Calculated properties

formula	system	theory	remark	Hirshfeld-partitioned spin magnetization on Y [μ_B]	net magnetic moment (spin) [μ_B]
Y adatom on a free-standing 1T-HfSe2 monolayer with a nearest-neighbour Se divacancy across the layer, one vacancy in the top and one in the bottom face	at the lowest-energy site	r2SCAN+rVV10	the spin state depends on the k-mesh	0.39	1